With DFT (PBEsol), we obtain for Ti2W8Fe5 [P42/mnm] a magnetization M of 0.00 μB per atom. With r2SCAN meta-GGA, we obtain for LiPd7 [Fm-3m] a bulk modulus K of 161 GPa. Calculations on Fe2O(PO4) [P4_122] with r2SCAN+U yield a ΔH_f of -2.08 eV atom⁻¹. Calculations on BiNi2TiO6 [R-3] with r2SCAN+U+rVV10 yield a ρ of 6.70 g/cm³ and an energy relative to the most stable decomposition products of 80 meV atom⁻¹. Calculations on Nb2V4O9 [P1] with r2SCAN meta-GGA yield a theoretical band gap of 0.17 eV. With r2SCAN meta-GGA, we obtain for TiMn3Si8B48 [P1] a cell volume per atom of 9.3 Å^3/atom. With HSE06 hybrid DFT, we obtain for NaBaMnTaO6 [F-43m] a theoretical smallest direct gap of 2.62 eV, a ρ of 6.93 g/cm³ and an energy relative to the most stable decomposition products of 79 meV atom⁻¹. Calculations on YSnVS5 [P2_1/m] with r2SCAN+rVV10 yield a magnetization M of 0.00 μB per atom. Calculations on Fe2GaGe [P4/mmm] with r2SCAN meta-GGA yield a cell volume per atom of 13.3 Å^3/atom. With r2SCAN+rVV10, we obtain for NaFeSe2 [P1] a magnetization M of 0.00 μB per atom. With HSE06 hybrid DFT, we obtain for LiCuMn3Se4 [P3m1] a theoretical smallest direct gap of 1.98 eV. Calculations on YBiIn2O6 [P3] with r2SCAN+rVV10 yield a magnetization M of 0.00 μB per atom. With r2SCAN+U, we obtain for NaLaCr2O4 [P4/mmm] a ρ of 5.33 g/cm³ and an energy relative to the most stable decomposition products of 148 meV atom⁻¹. With r2SCAN meta-GGA, we obtain for Be2AlPN4 [P-4m2] a magnetization M of 0.00 μB per atom. With r2SCAN meta-GGA, we obtain for InNb3O6 [P2_1/c] a cell volume per atom of 13.6 Å^3/atom. With r2SCAN+rVV10, we obtain for YMgAsS [P3m1] a shear modulus G of 29 GPa and a Young's modulus of elasticity of 76 GPa. With r2SCAN+rVV10, we obtain for the (011) LiTlBr4 surface [P2_1/c] a surface energy of 0.13 J/m^2. Calculations on PaNiSn [F-43m] with r2SCAN meta-GGA yield a maximum magnetic moment on an individual atom of 0.58 μB, a μ_0M of 0.15 T, an unsigned degree of spin polarisation at E_F of 29 % and a lowest energy among non-FM spin configurations, referenced to FM of 18 meV per magnetic atom. With r2SCAN+rVV10, we obtain for IrWSe5 [P21/m] a ρ of 8.63 g/cm³, an energy relative to the most stable decomposition products of 169 meV atom⁻¹, an E_coh of 4.50 eV atom⁻¹ and a DOS at E_F of 0.39 per eV per atom. Calculations on farringtonite-type Co3(PO4)2 [P21/c] with r2SCAN+U yield a ΔH_f of -2.04 eV atom⁻¹. Calculations on Sm6Co2Ga [Immm] with r2SCAN meta-GGA yield a shear modulus G of 22 GPa and a Young's modulus of elasticity of 59 GPa. With r2SCAN+rVV10, we obtain for HgZn2In4Se9 [P1] a magnetization M of 0.00 μB per atom. Calculations on Y4MnFe2AlO12 [P2_1/c] with HSE06 hybrid DFT yield a theoretical band gap including spin-orbit coupling of 2.78 eV. With r2SCAN+rVV10, we obtain for LaZnSiSb [P1] a ρ of 5.63 g/cm³, an energy relative to the most stable decomposition products of 96 meV atom⁻¹, an E_coh of 4.06 eV atom⁻¹ and a DOS at E_F of 0.12 per eV per atom.